Nd2CuO4-type La$_{2}$PdO$_{4}$; DFT (PBE) (remark: doubtful: it includes the strain energy of another functional's geometry); heat of formation: -2.6 eV atom⁻¹
ordered ZnS$_{0.375}$Se$_{0.625}$ in R3m; r2SCAN meta-GGA; lattice parameter a: 3.932 angstrom; lattice constant c: 77.09 angstrom; theoretical density: 4.894 g cm⁻³; ⟨d$_{NN}$⟩: 2.387 angstrom
TiW2 in Fmmm; MACE-MPA-0 (machine-learned potential); cell volume per atom: 16 Å^3/atom
ordered Mg$_{0.5}$Zn$_{0.5}$O in P3m1, uniaxial [0001] strain of -1.5%; DFT (PBEsol); ⟨ε$_{⊥}$⟩: 0.488 %
molybdenum trichloride (MoCl$_{3}$), nanosheet; DFT (PBEsol) (remark: not the ground state); EA: 4.8 eV
C7 Ge1 Si6 Sn2 in P3m1, +1.6% equibiaxial strain in (0001); r²SCAN+rVV10; density of states within about 0.4 eV of the Fermi energy: 0.086 states/eV per atom
Li2 Nb1 O6 Ta1 in R-3, uniaxial [0001] strain of +3%; MACE-MPA-0+D3(BJ) (machine-learned potential); cell volume per atom: 11 Å^3/atom
Be1 Br1 Cl1 in Ima2, uniaxial [001] strain of -1%; PBE+D3(BJ); calculated E$_{g}$^dir: 5.845 eV
lutetium tantalate (LuTaO$_{4}$) in P-4m2; SevenNet-l3i5+D3(BJ) (machine-learned potential); lowest zone-center optical phonon frequency (negative if imaginary): -138.4 cm⁻¹
copper cobalt tin sulfide (Cu$_{2}$CoSnS$_{4}$) in Fmm2, under uniaxial strain of +3% in the [001] direction, other dimensions fixed; PBE+U; maximum local spin moment: 2.431 μ_B
Ru3 Se4, nanosheet; DFT (PBEsol); ⟨d$_{NN}$⟩: 2.434 angstrom; distance between the outermost atomic planes: 10.68 angstrom; lattice parameter a: 3.184 angstrom; Ru-site bond distance averaged over the first neighbor shell: 2.813 angstrom
C3 Ge4 Sn1 in P3m1, +1.5% equibiaxial strain in (0001); rev-vdW-DF2; density of states within about 0.2 eV of the Fermi energy: 0.210 states/eV per atom